Computed values

Mo in Im-3m / WC / bulk modulus B 278 GPa [measured: bulk modulus = 272.5 GPa (298 K, isothermal)]
Li$_{7}$Ag$_{2}$N$_{3}$ in R-3m / MACE-MPA-0+D3(BJ) (machine-learned potential) / G$_{VRH}$ 39.88 GPa / modulus of elasticity (Hill average) 100.9 GPa / single-crystal elastic constant C11 133.5 GPa / single-crystal elastic constant C12 39.66 GPa / single-crystal elastic constant C13 18.24 GPa / single-crystal elastic constant C33 234.9 GPa
ReSSe in P-6m2 / DFT-LDA (remark: doubtful: it includes the strain energy of another functional's geometry) / ΔH$_{f}$ -0.29 eV per atom
TiTa5Ir6 in P2/m, at 12 GPa / r²SCAN+rVV10 / electronic DOS in a window of about ±0.4 eV centered on the Fermi energy 0.561 states/eV per atom